Computed values

Formula  Space group  Case  Theory  Remark  Result
single Cu atom adsorbed on the Pt(111) surface at a biaxial tensile strain of 1.5%  -  -  transition-state theory on RPBE with PBEsol's prefactor  not checked against measurements; only a scale, as the barrier is under 3 kT  hop frequency per pathway in the easiest direction at 400 °C 1.3e+11 s⁻¹
a-In-Ga-O (cation ratio In:Ga = 1:5)  -  O atom (neighbours Ga at 1.81 Å (which has 4 O), Ga at 1.84 Å (4 O), Ga at 2.06 Å (6 O)), pristine structure from quench run 3, 1 eV line broadening, absolute energy scale set by the measured peak of ZnO  r²SCAN with half a core hole  not checked against measurements; a learned potential made the glass  maximum cross-section σ_max of the 1st of 2 O K-edge absorption peaks 1.20 Mb; σ_peak (O K-edge, 2nd of 2 peaks) 1.01 Mb
α-quartz SiO2  P3221  B on Si's site next to Zr on Si's site, in its lowest form at each charge  HSE06  not checked against measurements  variation in defect formation energy with Fermi level at the top of the valence band, charge state -1, isotropic volume change of -1.5% 29 meV; variation in defect formation energy with Fermi level at the top of the valence band, charge state -1, isotropic volume change of +1.5% -30 meV; change in defect formation energy at -2% biaxial strain in the (001) plane for charge state -1, with the Fermi level at the VBM 93 meV; change in defect formation energy at +2% biaxial strain in the (001) plane for charge state -1, with the Fermi level at the VBM -103 meV; E_form(ε = -1%) − E_form(ε = 0), uniaxial σ ∥ [100], q = -1, E_F = E_V, lowest-energy orientation -36 meV; E_form(ε = +1%) − E_form(ε = 0), uniaxial σ ∥ [100], q = -1, E_F = E_V, lowest-energy orientation -78 meV
Ba/Nb co-doped tetragonal ZrO2 (P42/nmc) with 3.12% Ba and 6.25% Nb on the cation sites  -  zero external stress, random alloy modelled by one Zr29Nb2BaO64 SQS  HSE06 on r²SCAN+rVV10 geometries  not checked against measurements  HOMO energy relative to the polar Pca2_1 phase, anion-aligned -0.23 eV; CBM relative to the polar Pca21 phase's CBM, anion-aligned 0.17 eV
rhombohedral perovskite lanthanum aluminate  -  ruthenium replacing lanthanum (Ru_La)  DD-RSH-CAM  -  closest ruthenium–oxygen distance, charge state -1 1.98 Å; magnitude of the Ru displacement from its lattice site for defect charge -1 0.99 Å; closest ruthenium–oxygen distance, charge state -2 2.57 Å; magnitude of the Ru displacement from its lattice site for defect charge -2 0.02 Å; closest ruthenium–oxygen distance, charge state -3 2.11 Å; magnitude of the Ru displacement from its lattice site for defect charge -3 1.65 Å
rocksalt MgO with 1 Mg replaced by Zn in a supercell of 16 formula units  -  stress-free, space group Im-3m, pseudocubic axes a ≤ b ≤ c  LDA  the same calculation in PBEsol on the r2SCAN+rVV10 structure missed its lab check  a-axis high-frequency permittivity ε_∞ 3.20; b-axis optical permittivity 3.20; cc component of the high-frequency dielectric tensor ε_∞ 3.20
β-Si3N4(0001) with 6.0 F and 6.0 NH per nm²  -  band of the N-H stretch of weakly hydrogen-bonded NH bonded to two Si (9 modes per cell), cell covering 1.5 square nanometres  r²SCAN+rVV10  such values missed their lab check in r2SCAN+rVV10  harmonic frequency ω of the band's lowest-frequency mode 3531 1/cm; highest harmonic frequency in the band 3535 1/cm
a-In–Ga–Zn–O with cation ratio In:Ga:Zn = 2:1:3  -  O atom (neighbours Ga at 1.85 Å (which has 4 O), In at 2.03 Å (4 O), In at 2.18 Å (5 O); 2.21 Å from the defect) at an O vacancy (charge +2; the missing O was bonded to 3 In and 1 Ga; nearest metals In at 2.2 Å, In at 2.3 Å, In at 2.5 Å, Ga at 2.6 Å and Ga at 3.1 Å)  LAK with a full core hole on r²SCAN geometries  such values missed their lab check; a learned potential made the glass  O K-edge absorption onset shift relative to the same atom without the defect 0.22 eV; O K-edge XAS centroid shift vs. the same atom in the defect-free structure -0.05 eV
reaction Ni(EtCp)2* → Ni(EtCp)* + (EtCp)* on Ni/Si-terminated NiSi(111) precovered with 2.6 Si per nm²  -  1.54 nm² of surface per periodic cell  rev-vdW-DF2  this method missed its lab check on clean surfaces' barriers; DFT didn't follow the whole path; the clean surface's value is doubtful  ΔE_TS relative to the clean surface (gas-phase reference for both) 0.90 eV
the reaction SiH3Cl* → SiH2Cl* + H* on Si-terminated CoSi2(111) precovered with 3.6 CO per nm²  -  1.12 nm² cell  rev-vdW-DF2  DFT didn't follow the whole path  stretched Si-H bond length in the TS geometry (bond breaking) 1.73 Å; absolute value of the transition-state imaginary frequency, frozen slab 531 1/cm; net adsorbate charge at the transition state from Bader analysis -0.23 e; ZPVE correction to the forward barrier height -0.07 eV
hydroxylated monoclinic HfO2(-111), with 2.3 terminal OH and 2.3 bridging OH per nm²  -  Si atom (bonded to 4 Br, and to 2 O of the surface) of intact adsorbed SiBr4, coverage 0.76 per nm²  PBEsol ΔSCF on r²SCAN+rVV10 geometries  not checked against measurements; partly dissociated, with a bond stretched by over 18%; at best metastable, as a reacted form is lower  silicon 2p3/2 core-electron binding energy shift (ΔCEBE) from Si bonded to 4 Br in gaseous SiBr4 -1.86 eV
rock-salt magnesium oxide  -  bromine replacing oxygen (Br_O), in the q = +1 charge state  PBEsol (partly with r²SCAN force constants) + T-matrix  not checked against measurements; the defect's scattering is probably a little low; a charged defect's resonance can depend on the cell's size  lowest resonance frequency of phonon scattering from scattering phase shifts, sharp and broad resonances alike 5.0 THz